First-principles data

We ran PET-OMat-S (machine-learned potential) on GeNi<sub>4</sub>S<sub>8</sub> in F-43m and found that its lowest zone-center optical phonon frequency (negative if imaginary) is 100.8 cm^-1. When Ge<sub>5</sub>Si<sub>3</sub> in P3m1 is calculated with Tersoff (force field), the lowest zone-center optical phonon frequency (negative if imaginary) is 78.84 cm^-1.